A Zn atom (bonded to 4 O; 2.55 Å from the defect) at interstitial H (charge -1; as a hydroxyl; nearest metals Zn at 2.5 Å, Ga at 2.6 Å, Zn at 2.6 Å, Ga at 2.8 Å and In at 2.8 Å) in InGaZnO4 (amorphous, quench rate = 270 K/ps) was studied in HSE06 on r2SCAN geometries (remark: such values missed their lab check; a learned potential made the glass; it may ionize in a larger cell; metals trap two of the electrons, and in HSE06 such forms are almost never as stable as charge +1), where its quadrupole coupling C_Q of ⁶⁷Zn equals -14.9 MHz.